First-principles data

Formula	Symmetry	Case	Method	Remark	Result
Zr2NiAs4	P-4m2	-	DFT (PBEsol)	-	electronic density of states near the Fermi level (within about 0.2 eV) 0.293 states/eV per atom; G_VRH 66.73 GPa; Hill Young's modulus EH 171.6 GPa; elastic tensor component C11 212.0 GPa; elastic tensor component C12 98.36 GPa; elastic tensor component C13 99.96 GPa
Al2CuPt	Cmme	-	DFT-LDA	-	electronic density of states near the Fermi level (within about 0.2 eV) 0.207 states/eV per atom
Heusler AlCu2Hf	-	-	r2SCAN+SOC	-	electronic density of states near the Fermi level (within about 0.2 eV) 0.282 states/eV per atom; ⟨vF⟩ 8.154 10⁵ m/s
Mn2S4Sn	Cmmm	+1.5% shear strain between [010] and [100]	DFT-LDA	-	electronic density of states near the Fermi level (within about 0.2 eV) 0.154 states/eV per atom; maximum spin magnetic moment on a single atom 4.329 μB; strain energy 0.526 meV atom⁻¹; τ 0.626 GPa
AgSn4	I4/mmm	-	DFT (PBEsol)	doubtful	electronic density of states near the Fermi level (within about 0.2 eV) 0.457 states/eV per atom
SnW	P6/mmm	on the lattice of VSn	TPSS	-	electronic density of states near the Fermi level (within about 0.2 eV) 0.500 states/eV per atom
CaNiZn	Imma	on the lattice of CaNiAu	DFT (PBEsol)	-	electronic density of states near the Fermi level (within about 0.2 eV) 0.670 states/eV per atom; ħω_p (directional average) 4.466 eV; direction-averaged ρλ 11.88 10⁻¹⁶ Ω m²
AlGaO2	R-3m	+2.4% uniaxial strain along [1-100]	DFT (r2SCAN)	-	electronic density of states near the Fermi level (within about 0.2 eV) 0.016 states/eV per atom; strain energy 5.935 meV atom⁻¹; longitudinal stress in uniaxial tension (+) or compression (−) 7.511 GPa
Ag2RuW	Cmcm	on the lattice of WRuIr2	DFT (r2SCAN)	-	electronic density of states near the Fermi level (within about 0.2 eV) 0.697 states/eV per atom
BaBrPtSr	P21/m	on the lattice of BaSrPtI	DFT (PBEsol)	-	electronic density of states near the Fermi level (within about 0.2 eV) 0.394 states/eV per atom
Au2InSb	Pm	-	r2SCAN+D3(BJ)	-	electronic density of states near the Fermi level (within about 0.2 eV) 0.388 states/eV per atom; ⟨vF⟩ 9.620 10⁵ m/s
Pt	R-3m	-	DFT (PBEsol)	-	electronic density of states near the Fermi level (within about 0.2 eV) 1.841 states/eV per atom; ⟨vF⟩ 3.483 10⁵ m/s
HfMo2TaW4	P-4m2	-	DFT (r2SCAN)	-	electronic density of states near the Fermi level (within about 0.2 eV) 0.555 states/eV per atom
Ba2BrN2	C2/c	-1.6% uniaxial strain along [100]	HISS	-	electronic density of states near the Fermi level (within about 0.2 eV) 0.149 states/eV per atom; strain energy 1.004 meV atom⁻¹; longitudinal stress in uniaxial tension (+) or compression (−) -0.832 GPa
Pt3SeTe5	R3	-	HSE06+D3(BJ)	doubtful	electronic density of states near the Fermi level (within about 0.2 eV) 0.282 states/eV per atom
AgAuCu2Sn2	I4mm	+3.6% shear strain between [110] and [001]	r2SCAN+SOC	-	electronic density of states near the Fermi level (within about 0.2 eV) 0.303 states/eV per atom
Au2GeHgTe4	I-42m	-1% uniaxial strain along [100]	DFT (r2SCAN)	-	electronic density of states near the Fermi level (within about 0.2 eV) 0.107 states/eV per atom; strain energy 0.259 meV atom⁻¹; longitudinal stress in uniaxial tension (+) or compression (−) -0.259 GPa
CoNiSi2Zr	I-4m2	-	hybrid DFT (HSE06)	-	electronic density of states near the Fermi level (within about 0.2 eV) 0.242 states/eV per atom; near-EF spin polarization 16.74 %; maximum spin magnetic moment on a single atom 1.515 μB
Ti6AgGe	P-6m2	on the lattice of Ti6AgSn	LDA+SOC	doubtful: the average over energy may be far from the value at the Fermi level itself, and can even change the other way	electronic density of states near the Fermi level (within about 0.2 eV) 1.265 states/eV per atom
Cu3Ti	Fm-3m	-	DFT-LDA	-	electronic density of states near the Fermi level (within about 0.2 eV) 0.722 states/eV per atom; ⟨vF⟩ 3.361 10⁵ m/s
RuSi2V5	P-4m2	on the lattice of V5RuGe2	r2SCAN+SOC	-	electronic density of states near the Fermi level (within about 0.2 eV) 0.504 states/eV per atom
AlNi3YZn	P2/m	-	DFT-LDA	-	electronic density of states near the Fermi level (within about 0.2 eV) 0.688 states/eV per atom
Ta4AlW5	P4/mmm	+1% biaxial strain in the (001) plane, other dimensions held	DFT (r2SCAN)	-	electronic density of states near the Fermi level (within about 0.2 eV) 0.680 states/eV per atom; strain energy 5.554 meV atom⁻¹; ⟨σ∥⟩ (tension positive) 5.381 GPa
CuRhW2	I4/mmm	-	DFT (r2SCAN)	-	electronic density of states near the Fermi level (within about 0.2 eV) 1.003 states/eV per atom; ⟨vF⟩ 3.538 10⁵ m/s; ħω_p (directional average) 5.588 eV; in-plane Drude plasma frequency 6.233 eV; intraband plasma energy for polarisation parallel to the c axis 3.996 eV; direction-averaged ρλ 7.384 10⁻¹⁶ Ω m²
Fe2Si	P-3m1	+1% biaxial strain in the (0001) plane, other dimensions held	TM	-	electronic density of states near the Fermi level (within about 0.2 eV) 0.448 states/eV per atom; near-EF spin polarization 81.41 %; maximum spin magnetic moment on a single atom 2.593 μB; strain energy 4.056 meV atom⁻¹; ⟨σ∥⟩ (tension positive) 6.259 GPa
B2BaCPt2	I4/mmm	-	DFT (r2SCAN)	-	electronic density of states near the Fermi level (within about 0.2 eV) 0.150 states/eV per atom; ħω_p (directional average) 3.518 eV; in-plane Drude plasma frequency 3.526 eV; intraband plasma energy for polarisation parallel to the c axis 3.503 eV; direction-averaged ρλ 28.37 10⁻¹⁶ Ω m²; resistivity–mean free path product in the basal plane 28.90 10⁻¹⁶ Ω m²
CoFeGe2Sc	I-4m2	-	DFT (PBEsol)	-	electronic density of states near the Fermi level (within about 0.2 eV) 0.612 states/eV per atom; G_VRH 67.41 GPa; Hill Young's modulus EH 176.1 GPa; elastic tensor component C11 221.9 GPa; elastic tensor component C12 111.7 GPa; elastic tensor component C13 112.0 GPa
InN2Ti4Zn	P-6m2	-3% uniaxial strain along [1-100]	AM05	-	electronic density of states near the Fermi level (within about 0.2 eV) 0.481 states/eV per atom
BaMoN2	P4/nmm	on the lattice of BaSnN2	hybrid DFT (HSE06)	-	electronic density of states near the Fermi level (within about 0.2 eV) 0.382 states/eV per atom
PtSe	R3m	+3% biaxial strain in the (0001) plane, other dimensions held	DFT (r2SCAN)	-	electronic density of states near the Fermi level (within about 0.2 eV) 0.488 states/eV per atom; strain energy 28.20 meV atom⁻¹; ⟨σ∥⟩ (tension positive) 7.102 GPa
NbRh	P4/mmm	-	DFT (PBEsol)	-	electronic density of states near the Fermi level (within about 0.2 eV) 0.807 states/eV per atom; ⟨vF⟩ 6.207 10⁵ m/s
CuSiZn4	P4/mmm	-	WC	-	electronic density of states near the Fermi level (within about 0.2 eV) 0.262 states/eV per atom